Relaxed structures from a DFT study of the reaction Sb (adatom) + As (top layer) → Sb (top layer) + As (adatom) (incorporation of an adatom) on clean InAs(110)

They can include metastable forms and reference structures, such as a clean host or a free molecule. Learned potentials proposed many of the starting structures, and made any amorphous part.

A slab (As30H12In30Sb, net moment 1 μB), relaxed in r2SCAN+rVV10 with the first 24 atoms held:
73
Lattice="12.9031 0 0 0 12.1652 0 0 0 25" pbc="T T F"
H 0 1.01 6
H 4.301 1.01 6
H 8.602 1.01 6
H 0 7.093 6
H 4.301 7.093 6
H 8.602 7.093 6
H 2.151 3.679 6.18
H 6.452 3.679 6.18
H 10.753 3.679 6.18
H 2.151 9.761 6.18
H 6.452 9.761 6.18
H 10.753 9.761 6.18
In 0 0 7.429
In 4.301 0 7.429
In 8.602 0 7.429
As 2.151 4.562 7.429
As 6.452 4.562 7.429
As 10.753 4.562 7.429
In 0 6.083 7.429
In 4.301 6.083 7.429
In 8.602 6.083 7.429
As 2.151 10.645 7.429
As 6.452 10.645 7.429
As 10.753 10.645 7.429
In 2.151 2.94 9.535
In 6.458 2.953 9.539
In 10.747 2.953 9.539
In 2.151 9.031 9.534
In 6.462 9.033 9.535
In 10.742 9.033 9.535
As 4.308 1.429 9.602
As 8.602 1.422 9.613
As 12.896 1.429 9.602
As 4.305 7.514 9.602
As 8.602 7.5 9.61
As 12.899 7.514 9.602
As 6.461 4.431 11.735
As 10.743 4.431 11.736
As 2.151 4.462 11.709
In 4.324 5.962 11.706
In 8.602 5.976 11.737
In 12.881 5.962 11.706
As 2.151 10.528 11.709
As 6.475 10.507 11.731
As 10.729 10.507 11.731
In 4.323 12.028 11.694
In 12.881 12.028 11.694
In 8.602 12.086 11.759
As 4.31 1.419 13.82
As 12.894 1.419 13.819
As 0.02 7.513 13.827
As 4.281 7.513 13.827
As 8.602 1.49 13.908
In 2.151 2.955 13.881
As 8.602 7.498 13.897
In 2.151 9.069 13.936
In 6.415 3.005 13.992
In 10.789 3.005 13.992
In 6.446 9.035 13.96
In 10.758 9.035 13.96
In 0.007 11.637 15.547
In 4.295 11.636 15.547
In 8.601 5.525 15.617
In 8.602 11.63 15.554
In 0.02 5.872 15.86
In 4.28 5.872 15.86
As 6.365 4.303 16.318
As 10.838 4.304 16.319
As 2.151 10.335 16.27
As 6.445 10.341 16.27
As 10.759 10.342 16.27
Sb 2.148 3.298 16.696
As 2.15 5.816 17.459

A slab (As30H12In30Sb, net moment 1 μB), relaxed in r2SCAN+rVV10 with the first 24 atoms held:
73
Lattice="12.9031 0 0 0 12.1652 0 0 0 25" pbc="T T F"
H 0 1.01 6
H 4.301 1.01 6
H 8.602 1.01 6
H 0 7.093 6
H 4.301 7.093 6
H 8.602 7.093 6
H 2.151 3.679 6.18
H 6.452 3.679 6.18
H 10.753 3.679 6.18
H 2.151 9.761 6.18
H 6.452 9.761 6.18
H 10.753 9.761 6.18
In 0 0 7.429
In 4.301 0 7.429
In 8.602 0 7.429
As 2.151 4.562 7.429
As 6.452 4.562 7.429
As 10.753 4.562 7.429
In 0 6.083 7.429
In 4.301 6.083 7.429
In 8.602 6.083 7.429
As 2.151 10.645 7.429
As 6.452 10.645 7.429
As 10.753 10.645 7.429
In 2.151 2.94 9.535
In 6.458 2.953 9.539
In 10.747 2.953 9.539
In 2.15 9.031 9.534
In 6.462 9.033 9.535
In 10.743 9.032 9.535
As 4.308 1.429 9.602
As 8.603 1.422 9.613
As 12.896 1.429 9.602
As 4.305 7.515 9.601
As 8.602 7.5 9.609
As 12.9 7.513 9.603
As 6.461 4.431 11.734
As 10.743 4.43 11.736
As 2.152 4.463 11.709
In 4.324 5.964 11.705
In 8.603 5.976 11.737
In 12.881 5.962 11.709
As 2.15 10.529 11.709
As 6.474 10.509 11.73
As 10.728 10.506 11.73
In 4.322 12.03 11.695
In 12.879 12.028 11.694
In 8.602 12.086 11.759
As 4.311 1.419 13.821
As 12.897 1.421 13.816
As 0.02 7.513 13.83
As 4.281 7.513 13.827
As 8.603 1.491 13.908
In 2.156 2.958 13.881
As 8.601 7.5 13.897
In 2.151 9.069 13.937
In 6.415 3.006 13.991
In 10.79 3.006 13.994
In 6.445 9.035 13.958
In 10.758 9.036 13.961
In 0.007 11.642 15.545
In 4.294 11.635 15.547
In 8.594 5.526 15.617
In 8.601 11.631 15.553
In 0.014 5.874 15.864
In 4.272 5.872 15.861
As 6.359 4.305 16.317
As 10.831 4.307 16.32
As 2.149 10.336 16.269
As 6.446 10.341 16.269
As 10.759 10.345 16.27
Sb 2.045 3.304 16.694
As 2.15 5.818 17.463

A slab (As30H12In30Sb, net moment 1 μB), relaxed in r2SCAN+rVV10 with the first 24 atoms held:
73
Lattice="12.9031 0 0 0 12.1652 0 0 0 25" pbc="T T F"
H 0 1.01 6
H 4.301 1.01 6
H 8.602 1.01 6
H 0 7.093 6
H 4.301 7.093 6
H 8.602 7.093 6
H 2.151 3.679 6.18
H 6.452 3.679 6.18
H 10.753 3.679 6.18
H 2.151 9.761 6.18
H 6.452 9.761 6.18
H 10.753 9.761 6.18
In 0 0 7.429
In 4.301 0 7.429
In 8.602 0 7.429
As 2.151 4.562 7.429
As 6.452 4.562 7.429
As 10.753 4.562 7.429
In 0 6.083 7.429
In 4.301 6.083 7.429
In 8.602 6.083 7.429
As 2.151 10.645 7.429
As 6.452 10.645 7.429
As 10.753 10.645 7.429
In 6.443 2.947 9.533
In 10.755 2.944 9.537
In 2.151 2.958 9.546
In 2.152 9.034 9.54
In 6.44 9.03 9.529
In 10.763 9.028 9.532
As 0.007 1.428 9.604
As 4.294 1.425 9.61
As 8.599 1.433 9.599
As 0.005 7.499 9.617
As 4.296 7.501 9.61
As 8.601 7.522 9.589
As 6.44 4.433 11.72
As 10.737 4.453 11.719
In 0.012 5.948 11.733
In 4.295 5.971 11.733
In 8.578 5.965 11.68
As 2.166 10.502 11.742
As 6.443 10.525 11.706
As 10.765 10.528 11.707
In 0.023 12.045 11.712
In 8.601 12.038 11.694
In 4.299 12.071 11.741
As 2.156 4.422 11.76
As 8.577 1.401 13.84
As 12.875 1.445 13.831
As 8.616 7.536 13.78
As 4.31 1.462 13.888
In 10.689 2.972 13.919
As 4.322 7.51 13.879
As 12.881 7.515 13.855
In 6.459 9.06 13.925
In 10.75 9.078 13.939
In 2.127 2.968 14.005
In 6.479 2.994 13.961
In 2.149 9.032 13.979
In 12.893 11.651 15.54
In 4.47 5.586 15.634
In 4.304 11.621 15.553
In 8.602 11.611 15.559
In 8.61 5.883 15.787
In 0.026 5.868 15.874
As 6.627 4.267 16.288
As 6.451 10.315 16.265
As 10.758 10.332 16.276
As 2.138 10.354 16.278
As 11.257 3.635 16.425
Sb 2.191 4.248 16.561
As 10.667 5.773 17.382

A slab (As30H12In30Sb, net moment 1 μB), relaxed in r2SCAN+rVV10 with the first 24 atoms held:
73
Lattice="12.9031 0 0 0 12.1652 0 0 0 25" pbc="T T F"
H 0 1.01 6
H 4.301 1.01 6
H 8.602 1.01 6
H 0 7.093 6
H 4.301 7.093 6
H 8.602 7.093 6
H 2.151 3.679 6.18
H 6.452 3.679 6.18
H 10.753 3.679 6.18
H 2.151 9.761 6.18
H 6.452 9.761 6.18
H 10.753 9.761 6.18
In 0 0 7.429
In 4.301 0 7.429
In 8.602 0 7.429
As 2.151 4.562 7.429
As 6.452 4.562 7.429
As 10.753 4.562 7.429
In 0 6.083 7.429
In 4.301 6.083 7.429
In 8.602 6.083 7.429
As 2.151 10.645 7.429
As 6.452 10.645 7.429
As 10.753 10.645 7.429
In 6.448 2.927 9.509
In 10.759 2.947 9.539
In 2.147 2.953 9.548
In 2.145 9.04 9.541
In 6.447 9.037 9.54
In 10.765 9.034 9.533
As 0.003 1.419 9.611
As 4.293 1.419 9.613
As 8.607 1.423 9.608
As 0.005 7.499 9.617
As 4.293 7.516 9.599
As 8.608 7.528 9.585
As 6.454 4.503 11.632
As 10.759 4.417 11.742
In 0 5.958 11.738
In 4.259 5.974 11.709
In 8.644 5.98 11.681
As 2.145 10.508 11.746
As 6.451 10.515 11.734
As 10.758 10.51 11.727
In 4.295 12.047 11.735
In 8.609 12.041 11.719
In -0.001 12.057 11.738
As 2.142 4.412 11.765
In 6.485 2.998 13.771
As 4.307 7.484 13.849
As 8.595 7.475 13.826
As 8.606 1.429 13.865
As 12.899 1.446 13.88
As 4.329 1.453 13.873
As 12.89 7.507 13.882
In 6.454 9.017 13.948
In 10.729 9.029 13.949
In 2.161 2.969 14.025
In 10.742 2.985 14.002
In 2.16 9.022 13.974
In 12.899 11.612 15.548
In 4.32 11.619 15.551
In 8.59 11.608 15.558
In 12.804 5.612 15.669
In 8.629 5.666 15.724
In 4.306 5.735 15.798
As 6.419 4.062 16.237
As 10.698 4.239 16.346
As 2.159 10.343 16.276
As 6.452 10.298 16.275
As 10.746 10.322 16.268
Sb 2.128 4.212 16.594
As 6.525 6.382 17.224

A slab (As30H12In30Sb, net moment 1 μB), relaxed in r2SCAN+rVV10 with the first 24 atoms held:
73
Lattice="12.9031 0 0 0 12.1652 0 0 0 25" pbc="T T F"
H 0 1.01 6
H 4.301 1.01 6
H 8.602 1.01 6
H 0 7.093 6
H 4.301 7.093 6
H 8.602 7.093 6
H 2.151 3.679 6.18
H 6.452 3.679 6.18
H 10.753 3.679 6.18
H 2.151 9.761 6.18
H 6.452 9.761 6.18
H 10.753 9.761 6.18
In 0 0 7.429
In 4.301 0 7.429
In 8.602 0 7.429
As 2.151 4.562 7.429
As 6.452 4.562 7.429
As 10.753 4.562 7.429
In 0 6.083 7.429
In 4.301 6.083 7.429
In 8.602 6.083 7.429
As 2.151 10.645 7.429
As 6.452 10.645 7.429
As 10.753 10.645 7.429
In 2.145 2.947 9.539
In 6.453 2.937 9.525
In 10.754 2.955 9.545
In 2.138 9.03 9.53
In 6.462 9.034 9.538
In 10.75 9.04 9.542
As 4.299 1.424 9.605
As 8.609 1.425 9.609
As 12.9 1.423 9.609
As 4.298 7.525 9.589
As 8.608 7.507 9.606
As 12.895 7.503 9.612
As 2.139 4.424 11.737
As 6.444 4.475 11.68
In 4.273 5.964 11.677
In 8.628 5.967 11.72
In 12.895 5.963 11.731
As 2.146 10.51 11.718
As 6.48 10.514 11.73
As 10.75 10.52 11.738
In 4.31 12.018 11.697
In 8.611 12.082 11.749
In 12.901 12.054 11.73
As 10.757 4.417 11.754
As 4.277 1.393 13.835
As 4.326 7.503 13.795
As 12.893 1.437 13.873
As 8.542 1.499 13.879
In 6.336 3.031 13.886
As 0.019 7.515 13.872
As 8.611 7.493 13.865
In 2.177 9.039 13.943
In 2.158 2.954 13.966
In 10.74 2.976 14.014
In 6.459 9.039 13.959
In 10.754 9.04 13.963
In 8.587 11.656 15.539
In 0.078 5.598 15.632
In 0.003 11.611 15.551
In 4.309 11.605 15.558
In 8.797 5.638 15.686
In 4.377 5.899 15.851
As 6.862 3.929 16.341
As 10.878 4.261 16.347
As 2.155 10.316 16.271
As 6.464 10.323 16.28
As 10.735 10.353 16.268
Sb 2.306 4.179 16.529
As 6.486 6.139 17.325

A slab (As30H12In30Sb, net moment 1 μB), relaxed in r2SCAN+rVV10 with the first 24 atoms held:
73
Lattice="12.9031 0 0 0 12.1652 0 0 0 25" pbc="T T F"
H 0 1.01 6
H 4.301 1.01 6
H 8.602 1.01 6
H 0 7.093 6
H 4.301 7.093 6
H 8.602 7.093 6
H 2.151 3.679 6.18
H 6.452 3.679 6.18
H 10.753 3.679 6.18
H 2.151 9.761 6.18
H 6.452 9.761 6.18
H 10.753 9.761 6.18
In 0 0 7.429
In 4.301 0 7.429
In 8.602 0 7.429
As 2.151 4.562 7.429
As 6.452 4.562 7.429
As 10.753 4.562 7.429
In 0 6.083 7.429
In 4.301 6.083 7.429
In 8.602 6.083 7.429
As 2.151 10.645 7.429
As 6.452 10.645 7.429
As 10.753 10.645 7.429
In 2.15 2.961 9.548
In 6.46 2.957 9.538
In 10.745 2.958 9.538
In 2.15 9.007 9.51
In 6.455 9.028 9.539
In 10.749 9.028 9.539
As 4.306 1.444 9.59
As 8.603 1.422 9.612
As 12.898 1.443 9.591
As 4.306 7.497 9.615
As 8.602 7.5 9.61
As 12.898 7.497 9.615
As 2.151 10.582 11.633
As 6.462 4.424 11.741
As 10.742 4.425 11.743
In 4.311 5.953 11.732
In 8.602 5.983 11.742
In 12.893 5.956 11.735
As 6.463 10.502 11.736
As 10.742 10.502 11.738
In 8.602 12.049 11.732
In 4.344 12.058 11.687
In 12.86 12.058 11.69
As 2.149 4.427 11.757
As 4.302 1.38 13.836
As 12.901 1.381 13.84
In 2.157 9.078 13.773
As 8.601 1.415 13.886
As 0.004 7.534 13.867
As 4.302 7.528 13.865
As 8.602 7.552 13.88
In 2.151 2.907 13.965
In 6.436 2.938 13.965
In 10.766 2.939 13.967
In 6.438 9.082 14.001
In 10.766 9.083 14.004
In 8.602 5.542 15.528
In 4.362 5.584 15.6
In 12.843 5.587 15.598
In 8.595 11.641 15.632
In 4.33 11.745 15.747
In 12.865 11.737 15.741
As 2.136 10.13 16.239
As 6.48 4.247 16.273
As 10.724 4.25 16.274
As 6.443 10.334 16.35
As 10.747 10.336 16.353
Sb 2.15 4.165 16.522
As 2.154 0.321 17.187

A slab (As30H12In30Sb, net moment 1 μB), relaxed in r2SCAN+rVV10 with the first 24 atoms held:
73
Lattice="12.9031 0 0 0 12.1652 0 0 0 25" pbc="T T F"
H 0 1.01 6
H 4.301 1.01 6
H 8.602 1.01 6
H 0 7.093 6
H 4.301 7.093 6
H 8.602 7.093 6
H 2.151 3.679 6.18
H 6.452 3.679 6.18
H 10.753 3.679 6.18
H 2.151 9.761 6.18
H 6.452 9.761 6.18
H 10.753 9.761 6.18
In 0 0 7.429
In 4.301 0 7.429
In 8.602 0 7.429
As 2.151 4.562 7.429
As 6.452 4.562 7.429
As 10.753 4.562 7.429
In 0 6.083 7.429
In 4.301 6.083 7.429
In 8.602 6.083 7.429
As 2.151 10.645 7.429
As 6.452 10.645 7.429
As 10.753 10.645 7.429
In 6.45 2.944 9.534
In 2.14 2.957 9.544
In 10.764 2.954 9.538
In 2.142 9.034 9.544
In 6.449 9.01 9.502
In 10.764 9.033 9.541
As 0.001 1.428 9.604
As 4.289 1.442 9.599
As 8.613 1.445 9.596
As 0.002 7.483 9.63
As 4.291 7.496 9.61
As 8.611 7.501 9.604
As 6.458 10.63 11.593
As 6.453 4.393 11.74
In -0.001 5.911 11.74
In 4.274 5.889 11.686
In 8.629 5.896 11.677
As 2.126 10.557 11.724
As 10.776 10.566 11.712
In 4.269 12.097 11.73
In 8.638 12.109 11.732
As 2.142 4.357 11.788
As 10.758 4.361 11.774
In 0.003 12.137 11.775
In 6.441 8.973 13.605
As 4.287 7.502 13.728
As 8.614 7.512 13.723
As 12.893 7.489 13.847
In 2.141 9.002 13.883
In 10.76 9.018 13.867
As 4.335 1.389 13.954
As 8.569 1.395 13.96
As 0 1.509 13.962
In 6.448 3.035 14.044
In 2.212 3.025 14.141
In 10.693 3.03 14.122
In 12.899 11.609 15.542
In 4.154 11.5 15.561
In 8.738 11.5 15.562
In 12.838 5.647 15.709
In 8.463 5.904 15.784
In 4.575 6.087 15.921
As 6.447 10.163 16.028
As 6.475 4.298 16.331
As 2.067 10.187 16.285
As 10.827 10.185 16.278
As 10.622 4.459 16.359
Sb 2.304 4.478 16.595
As 6.505 7.873 16.994

A slab (As30H12In30Sb, net moment 1 μB), relaxed in r2SCAN+rVV10 with the first 24 atoms held:
73
Lattice="12.9031 0 0 0 12.1652 0 0 0 25" pbc="T T F"
H 0 1.01 6
H 4.301 1.01 6
H 8.602 1.01 6
H 0 7.093 6
H 4.301 7.093 6
H 8.602 7.093 6
H 2.151 3.679 6.18
H 6.452 3.679 6.18
H 10.753 3.679 6.18
H 2.151 9.761 6.18
H 6.452 9.761 6.18
H 10.753 9.761 6.18
In 0 0 7.429
In 4.301 0 7.429
In 8.602 0 7.429
As 2.151 4.562 7.429
As 6.452 4.562 7.429
As 10.753 4.562 7.429
In 0 6.083 7.429
In 4.301 6.083 7.429
In 8.602 6.083 7.429
As 2.151 10.645 7.429
As 6.452 10.645 7.429
As 10.753 10.645 7.429
In 2.15 2.937 9.514
In 6.46 2.951 9.541
In 10.744 2.952 9.541
In 2.15 9.026 9.533
In 6.46 9.034 9.538
In 10.744 9.035 9.538
As 4.307 1.421 9.606
As 8.602 1.408 9.622
As 12.896 1.422 9.606
As 4.31 7.518 9.602
As 8.602 7.509 9.604
As 12.894 7.518 9.602
As 2.151 4.52 11.635
As 6.479 4.463 11.726
As 10.726 4.464 11.726
In 4.337 6 11.728
In 12.868 6 11.729
As 2.15 10.489 11.728
In 4.328 11.995 11.69
In 8.602 12.012 11.733
In 12.876 11.995 11.689
In 8.602 6.047 11.771
As 6.46 10.462 11.761
As 10.744 10.462 11.76
In 2.15 2.888 13.686
As 4.311 1.405 13.766
As 12.892 1.405 13.765
As 8.602 1.397 13.86
In 6.457 2.918 13.894
In 10.746 2.918 13.894
As 0.008 7.494 13.927
As 4.293 7.494 13.927
As 8.603 7.61 13.94
In 2.15 9.09 13.999
In 6.4 9.136 14.102
In 10.805 9.137 14.103
In 8.601 5.548 15.516
In 4.52 5.494 15.577
In 12.682 5.492 15.577
In 8.603 11.667 15.673
In 0.16 11.966 15.845
In 4.142 11.964 15.845
Sb 2.15 4.092 16.306
As 6.562 4.127 16.281
As 10.64 4.126 16.282
As 2.15 10.294 16.311
As 6.352 10.529 16.362
As 10.854 10.53 16.363
As 2.148 1.509 17.086
